DFT results

* Ba2GaSbO6 (space group Fm-3m, #225): r²SCAN volume 13.1 Å^3/atom
* ZrCuGe (space group I4/mmm): r²SCAN K_0 141 GPa
* LiZr2N3 (space group P3112), start: r²SCAN: GW (G0W0 from r2SCAN) computed electronic band gap 1.58 eV
* HgZn2Be2Te5 (space group I-4m2, #119): HSE06 computed electronic band gap 1.98 eV
* CrTi2N3(131) slab (space group C2/m, #12): r²SCAN workfunction 3.28 eV
* CaIn2P2 (space group P6_3/mmc, #194), hydrogen interstitial: r2SCAN, against HSE06's band edges E_f(H_i⁺, E_F = E_VBM) 1.41 eV
* Mg7Co2O9 (space group I4/mmm, #139): r2SCAN+U mass per unit volume 4.25 g/cm3, decomposition energy ΔE_d (compound minus competing phases) 2 meV/atom
* Mg2TiSnO6 (space group R-3, #148): r²SCAN mass per unit volume 4.80 g/cm3, decomposition energy ΔE_d (compound minus competing phases) 15 meV/atom, cohesive energy 5.61 eV per atom